Calculations on Ga-site Li (Li_Ga) in gallium nitride (charge -1, spin 1/2, about C3v symmetry, nucleus: N with 3 Ga at 1.94 Å, with the most spin) with r2SCAN on HSE06 geometries yield a quadrupole coupling eQVzz/h of ¹⁴N of 3.56 MHz and a net spin on the atom (in its Voronoi cell) of 0.707 electrons.

With r2SCAN on HSE06 geometries, we obtain for interstitial C in β-Si3N4 (P63/m) (charge -1, spin 1/2, about Cs symmetry, nucleus: N with 1 C at 1.47 Å and 1 Si at 1.90 Å, part of the defect and with the most spin) a quadrupole coupling eQVzz/h of ¹⁴N of -5.20 MHz and a net spin on the atom (in its Voronoi cell) of 0.795 electrons.